Calculated properties

PBEsol run on GaSbBP3 (space group P3m1, No. 156) finished: DOS near EF (about ±0.2 eV) = 0.307 states/eV per atom
LDA run on HfZr2NbN4 (space group P-6m2, No. 187) finished: V/N = 11.1 Å³ per atom
r2SCAN run on AgCuAl3 (space group P3m1, No. 156) finished: compression modulus = 104 GPa
SevenNet-0 (machine-learned potential) run on chalcopyrite GaAlAs2 (space group I-42d, No. 122) finished: compression modulus = 63 GPa
LDA run on NaAsCO (space group R3m, No. 160) finished: calculated bandgap energy = 2.47 eV
r2SCAN run on CaAl2Ga2 (space group P-3m1, No. 164), on the lattice of CaAl2Si2 finished: DOS near EF (about ±0.2 eV) = 0.532 states/eV per atom, Drude plasma energy ħω_p averaged over directions = 5.258 eV, Drude plasma frequency for light polarized along c = 4.716 eV, ρ × λ (directional average) = 12.47 10⁻¹⁶ Ω m², resistivity–mean free path product in the basal plane = 11.50 10⁻¹⁶ Ω m², bulk resistivity × MFP, c direction = 14.99 10⁻¹⁶ Ω m²
r2SCAN run on rocksalt TiN, +2.4% uniaxial strain along [111] finished: resistivity–mean free path product in the basal plane = 5.899 10⁻¹⁶ Ω m², bulk resistivity × MFP, c direction = 6.389 10⁻¹⁶ Ω m², strain energy = 7.294 meV per atom, uniaxial stress (tension positive) = 10.41 GPa
HSE03 run on AlBN2 (space group R3m, No. 160), +3% biaxial strain in the (0001) plane finished: calculated bandgap energy = 4.03 eV